[MS-B86bl] Ca2 Mg1 Sr2 Zn3 (space group Fmmm) (remark: doubtful: it includes the strain energy of another functional's geometry): energy of mixing from Sr4MgZn3 and Ca4MgZn3 in the I4/mmm structure = 8.859 meV/atom